First-principles data

- bilayer of α-In2Se3-type Ga2Se3 (fourfold side down) on α-In2Se3-type Ga2Se3 (fourfold side up) with its upper layer shifted 1/6 of the cell's long diagonal from AcBbA AbBcA stacking, sites lettered from the bottom, anions in capitals, AcBbA BcCaB is at 1/3: r2SCAN+rVV10 (remark: not checked against measurements) stacking energy relative to AcBbA BcCaB 39.71 meV per unit cell, interlayer spacing d (between the facing atomic planes) 3.571 Å, electrostatic potential jump from the vacuum below to the vacuum above 5.2 mV
- the reaction Ir(acac)(CO)* → Ir(CO)* + acac* on Ir(211), acac: acetylacetonate: harmonic transition-state theory on optB88-vdW//rev-vdW-DF2 (remark: the same calculation in rev-vdW-DF2 missed its lab check on barriers; the barrier may be too low, as DFT didn't follow the whole path) log₁₀ of the forward rate constant kf (s⁻¹) at 200 °C 10.9, log₁₀ of the forward rate constant kf (s⁻¹) at 300 °C 11.5, log₁₀ of the forward rate constant kf (s⁻¹) at 400 °C 12.0, log10 of the reverse rate coefficient in s⁻¹ per surface site at 300 °C, for unit coverages of the reacting species 7.4
- OH-terminated α-cristobalite SiO₂(101), 4.9 single SiOH/nm², reaction O-H* + SiMe3(NC4H8) → O-SiMe3* + pyrrolidine (first ligand exchange), surface supercell of 1.63 nm²: ωB97M-V//r2SCAN+rVV10 with a CCSD(T) cluster correction (remark: r2SCAN+rVV10 missed its lab check on barriers; a higher saddle may lie on the way; a lower path may exist; includes a rearrangement after desorption) ΔE‡_overall, largest rise from any state to a subsequent one, desorption step included 0.45 eV
- TiN(111) slab capped by a complete O plane in place of the next N plane, with one O–H bond per three capping O atoms, Ru atom (bonded to 4 O) of intact adsorbed RuO4, coverage = 1.08/nm2: PBEsol ΔSCF on r2SCAN+rVV10 geometries (remark: not checked against measurements; an idealized termination; partly dissociated, with a bond stretched by over 18%; a bond of the surface opens; less sure for a transition metal in a compound) work-function-corrected Ru 3d5/2 binding energy shift vs. Ru with 4 bonded O neighbours in RuO₄ vapour (Φ of the adsorbate-free surface added) -9.84 eV
- H/Ge(110), reaction SiH2Cl2(g) + H* → SiHCl2* + H2(g) (exchange with a surface group; the two bonds swap partners) at a surface Ge atom, surface supercell of 1.36 nm²: r2SCAN+rVV10 product-state bond length of the newly formed Si–Ge bond 2.40 Å
- α-phase AlF₃(11-20), top Al atom (originally bonded to 5 F) carrying 1 py (py = pyridine), cell area 1.39 nm²: r2SCAN+rVV10 Bader atomic charge of Al 2.64 e, total Bader charge of the ligands 0.08 e, outward shift of the Al atom 0.19 Å, minimum bond length of the Al atom to the surface 1.84 Å, number of unbroken bonds between the Al atom and the surface 4
- N at the Σ3 (112)[1-10] symmetric tilt grain boundary in fcc Rh, most stable interstitial site, one solute atom per 0.71 nm²: r²SCAN (remark: this method missed its lab check) segregation energy with respect to the interstitial solute in bulk Rh (negative if bound) -0.79 eV
- amorphous In-Ga-Zn oxide (In:Ga:Zn = 1:1:2), O atom (bonded to 1 In and 3 Zn at 1.92 to 2.29 Å) (the lower in coupling of 2 such), defect-free, quenched sample 6: LAK on r2SCAN geometries (remark: such values missed their lab check; a learned potential made the glass; the sign means little, as η is near 1) ¹⁷O C_Q -2.01 MHz